Computed values

At the r2SCAN meta-GGA level, Ag14Sb12O37 (R3) shows an energy of formation of -1.07 eV per atom.
At the DFT (PBEsol) level, TaPd5Te (P4/mmm) shows an energy of formation of -0.36 eV per atom.
At the r2SCAN meta-GGA level, NaLaO2 (R-3m) shows an energy of formation of -2.82 eV per atom.
At the r2SCAN meta-GGA level, Hf15Re9Ir8 (F-43m) shows an energy of formation of -0.72 eV per atom.
At the r2SCAN meta-GGA level, TiO2 (Pbca) shows an energy of formation of -3.25 eV per atom. Experimentally, TiO2 (phase not stated) has a formation enthalpy of -912 kJ/mol, or -3.15 eV/atom (rhombic form).
At the r2SCAN meta-GGA level, Co4Ni5Al (Cmmm) shows an energy of formation of -0.15 eV per atom.
According to r2SCAN meta-GGA, Ta7WSi16 (P222) has an energy of formation of -0.39 eV per atom.
At the r2SCAN meta-GGA level, Ta3Zn (Pm-3n) shows an energy of formation of 0.06 eV per atom.
At the r2SCAN meta-GGA level, ScNi (Cmcm) shows an energy of formation of -0.44 eV per atom. Experiment gives ScNi (phase not stated) a formation enthalpy of -89.3 kJ/mol (298 K, high temperature calorimetry).
According to r2SCAN meta-GGA, La2Ni2Ir (Cmce) has an energy of formation of -0.49 eV per atom.
At the r2SCAN meta-GGA level, Sc2Ti3C2N3 (I4/mmm) shows an energy of formation of -1.62 eV per atom.
At the r2SCAN meta-GGA level, CaBi2O6 (I4/m) shows an energy of formation of -1.39 eV per atom.
According to HSE06 hybrid DFT, Ba3NdInO6 (R-3c) has an energy of formation of -2.61 eV per atom.
At the r2SCAN+rVV10 level, LiGaSiTeSe3 (P1) shows an energy of formation of -0.71 eV per atom.
According to r2SCAN+U, NaMn5Al4Si5O20(AsO4) (I-4c2) has an energy of formation of -2.78 eV per atom.
According to r2SCAN meta-GGA, SrSnN2 (I-42d) has an energy of formation of -0.49 eV per atom.